{"formula": "NH4BePO4 (010)", "sg": "Pna2_1, orthorhombic", "case": "H termination above O, H and N", "xc": "r2SCAN", "surface energy [J/m²]": 0.51}
{"formula": "Ca9Sn3N2 (10-10)", "sg": "P-3m1, trigonal", "case": "a half layer of CaSn termination above 2 Ca", "xc": "r2SCAN", "surface energy [J/m²]": 0.77}
{"formula": "C8H12Cu2O8P2 (011)", "sg": "P2_1/c, monoclinic", "case": "a half layer of H termination above 3 H", "xc": "r2SCAN+rVV10", "surface energy [J/m²]": 0.40}
{"formula": "Pr2Pd2In (110)", "sg": "P4/mbm, tetragonal", "case": "a half layer of In termination above Pr", "xc": "r2SCAN", "surface energy [J/m²]": 1.22}
{"formula": "Ti3AlN (010)", "sg": "Cmcm, orthorhombic", "case": "a half layer of Al termination above 2 Ti", "xc": "r2SCAN", "surface energy [J/m²]": 2.27}
{"formula": "type-I clathrate Si", "sg": "Pm-3n", "case": "(211) surface, ending in half a plane of Si over Si, Si, 3 Si and 2 Si", "xc": "r2SCAN", "surface energy [J/m²]": 1.21, "measured": "Si (Fd-3m): surface energy = 1.23 J/m² ({111} implied)"}
{"formula": "BaAg2O2 (101)", "sg": "I4_1/amd, tetragonal", "case": "a half layer of Ag termination above BaO", "xc": "r2SCAN", "surface energy [J/m²]": 0.78}
{"formula": "1:2 ordered perovskite Ba3NiNb2O9 (0001)", "case": "a half layer of Ni termination above BaO3", "xc": "r2SCAN+U", "surface energy [J/m²]": 1.08}
{"formula": "DyCuAs2 (001)", "sg": "P4/nmm, tetragonal", "case": "a half layer of As termination above Dy", "xc": "r2SCAN", "surface energy [J/m²]": 1.07}
{"formula": "ScZr5N4 (001)", "sg": "C2/m, monoclinic", "case": "a half layer of Zr termination above Zr and N", "xc": "r2SCAN", "surface energy [J/m²]": 2.13}
{"formula": "bcc Cs (100)", "case": "Cs termination above Cs", "xc": "r2SCAN", "surface energy [J/m²]": 0.08}
{"formula": "EuRu2Si2 (101)", "sg": "I4/mmm, tetragonal", "case": "a half layer of Eu termination above Ru", "xc": "r2SCAN", "surface energy [J/m²]": 2.12}
{"formula": "Zr4N", "sg": "Cmce", "case": "(110) surface, ending in 2 Zr over N", "xc": "r2SCAN", "surface energy [J/m²]": 2.36}
{"formula": "blossite (Cu2V2O7)", "case": "(110) surface plane, 3 O (out of CuVO4) termination above CuVO (out of CuVO4) and V", "xc": "r2SCAN", "surface energy [J/m²]": 0.50}
{"formula": "CaBiS2F (001)", "sg": "P4/nmm, tetragonal", "case": "S termination above Bi", "xc": "r2SCAN+rVV10", "surface energy [J/m²]": 0.28}
{"formula": "SrV3O7 (100)", "sg": "Pnma, orthorhombic", "case": "Sr termination above 2 O, O and 2 V", "xc": "r2SCAN+U", "surface energy [J/m²]": 0.73}
{"formula": "CaAg2", "sg": "Imma", "case": "(101) surface, ending in Ca over 2 Ag", "xc": "r2SCAN", "surface energy [J/m²]": 0.96}
{"formula": "MnPtF6 (0001)", "sg": "R-3, rhombohedral", "case": "a half layer of Mn termination above 3 F", "xc": "r2SCAN+U", "surface energy [J/m²]": 0.78}
{"formula": "stannite Cu2CdGeS4 (110)", "case": "a half layer of Cu termination above S", "xc": "r2SCAN", "surface energy [J/m²]": 0.67}
{"formula": "Sc6InS3 (10-2)", "sg": "P2_1/m, monoclinic", "case": "S termination above Sc", "xc": "r2SCAN", "surface energy [J/m²]": 0.97}
{"formula": "CaTe2O5", "sg": "P21/c", "case": "(010) surface, ending in O (out of TeO) over Ca, Te, Te (out of TeO) and O", "xc": "r2SCAN", "surface energy [J/m²]": 0.48}
{"formula": "Zn3BeSe4 (102)", "sg": "I-42m, tetragonal", "case": "Se termination above Zn3BeSe2", "xc": "r2SCAN", "surface energy [J/m²]": 0.44}
{"formula": "Bi3AsS6 (130)", "sg": "Cmc2_1, orthorhombic", "case": "2 S termination above Bi", "xc": "r2SCAN+rVV10", "surface energy [J/m²]": 0.29}
{"formula": "AgZnInSe3 (010)", "sg": "Cm, monoclinic", "case": "AgZnInSe3 termination above AgZnInSe3", "xc": "r2SCAN+rVV10", "surface energy [J/m²]": 0.46}